Calculated properties

DFT-PBEsol run on Mn2GaB2 (Cmmm) finished: lattice parameter a = 2.880 Å, b = 11.17 Å, cell parameter along the c axis = 2.813 Å, theoretical density = 7.383 g/cm³, mean NN distance = 2.003 Å, average bond length from Ga to its 2 closest atoms = 2.314 Å
r2SCAN+SOC run on scheelite-type neodymium orthoarsenate (001), 5.7 Å film finished: computed energy gap = 1.94 eV
DFT-PBEsol run on RaCrS2, film with its surfaces parallel to the (001) planes, about 9 Å thick (on the ordered crystal's own axes), with O for the outermost S finished: magnetization M = 0.94 μB/atom
DFT-PBEsol run on tetragonal Ta2NbIr (P42/mmc, tetragonal), Pt_Ir, 1 in 8 finished: ΔE_sub = 0.08 eV
DFT-r2SCAN run on tetragonal Y4Ru3Rh (P4/mmm, tetragonal) finished: lattice parameter a = 4.801 Å, cell parameter along the c axis = 6.795 Å
r2SCAN+rVV10 run on tetragonal Co2ZrSi2 (I4/mmm, tetragonal), Au_Co, 1 in 10 finished: average DOS within approximately ±0.4 eV of the Fermi level = 0.532 states/eV per atom
vdW-DF3-opt1 run on cubic RhPdZnGa (110) (F-43m, cubic), 17.0 Å film finished: electron work function = 5.08 eV
GAM run on tetragonal YHfIr2 (P4/mmm, tetragonal), Nb_Hf, 1 in 8 finished: average DOS within approximately ±0.4 eV of the Fermi level = 0.696 states/eV per atom
DFT-PBEsol run on cubic MgIn7 (Fm-3m, cubic), neutral Mg_i, 32-atom cell (remark: doubtful) finished: average DOS within approximately ±0.4 eV of the Fermi level = 0.468 states/eV per atom
DFT-r2SCAN run on Ga4Al2AsSb5 (P1), Sn substituting for Ga (next to 4 Sb), 1 in 12 (remark: doubtful) finished: ΔE_sub = 1.21 eV
SG4 run on hexagonal dihafnium sulfide (P63/mmc, hexagonal), Au_Hf, 1 in 16 finished: ΔE_sub = 1.17 eV
DFT-PBEsol run on Li2MnTeO6 (C2), neutral Li interstitial, 30-atom cell, from the pure elements finished: energy of formation = -2.68 eV
DFT-r2SCAN run on cubic Mg2HfO4 (Fd-3m, cubic), N_O, 3.12% N finished: net spin magnetization integrated over the cell = 0.999 μ_B, largest on-site spin moment = 0.537 μ_B
DFT-HSE06 run on monoclinic RbZnI3 (C2/m, monoclinic) finished: computed energy gap = 4.20 eV
DFT-r2SCAN run on hexagonal Ti6VSb2 (P-62m, hexagonal), Sn_Sb, 1 in 6 finished: lattice parameter a = 7.293 Å, cell parameter along the c axis = 3.508 Å, average bond length at the dopant site (9 nearest neighbors) = 2.862 Å, ΔV_atom/V_atom = 0.194 %
DFT-HSE06 run on MoP (P3m1), Au substituting for Mo, 1 in 18 finished: average DOS within approximately ±0.4 eV of the Fermi level = 0.268 states/eV per atom
DFT-r2SCAN run on trigonal Rb2AgRhCl6 (11-20) (P-3m1, trigonal), 10.4 Å film finished: ionization potential (IP) = 5.73 eV
TPSS run on tetragonal sodium zinc antimonide (P4/nmm, tetragonal), neutral Zn_Na, under -1.5% of biaxial strain in the (001) plane, 24-atom cell finished: average DOS within approximately ±0.4 eV of the Fermi level = 0.183 states/eV per atom
r2SCAN+SOC run on tetragonal ordered Ta0.75Nb0.25Mo (P4/mmm, tetragonal), Ti_Ta (site 3 of 3), 1 in 12 finished: ΔE_sub = 0.36 eV
DFT (LDA) run on V5Ru6Zn (Cmmm), (010) surface, 6.3 Å film (remark: doubtful: it includes the strain energy of another functional's geometry) finished: surface formation energy = 3.32 J m-2
DFT-PBEsol run on monoclinic cobalt metaborate (C2/c, monoclinic), Ga_Co, 12.5% Ga (remark: not the ground state) finished: net spin magnetization integrated over the cell = 20 μ_B, largest on-site spin moment = 2.517 μ_B
DFT-r2SCAN run on monoclinic In7NP6 (Cm, monoclinic), Si_In (site 3 of 7), 1 in 21 (remark: doubtful) finished: ΔE_sub = 0.74 eV
SOGGA11 run on monoclinic CdHg2S3 (Cc, monoclinic) finished: enthalpy of formation = -0.32 eV per atom
DFT-HSE06 run on vacancy-ordered double perovskite rubidium hexachlorozirconate (111), 5.8 Å film finished: mean NN distance = 2.682 Å, distance between the top and bottom atomic planes of the slab = 2.832 Å, separation of the closest pair of atoms = 2.470 Å